{"compound": "unpassivated clean In₀.₅Ga₀.₅As(110) surface", "system": "reaction Ga(CH3)3(g) → Ga(CH3)2* + CH3* (dissociative adsorption; Ga(CH3)2 goes to the As atom and CH3 to the Ga atom) at two bonded surface atoms (bare Ga and bare As), 1.46 nm² cell", "method": "r2SCAN+rVV10", "remark": "one random arrangement of the alloy", "length of the new Ga-As bond in the product [Å]": 2.41, "length of the new C-Ga bond in the product [Å]": 1.97}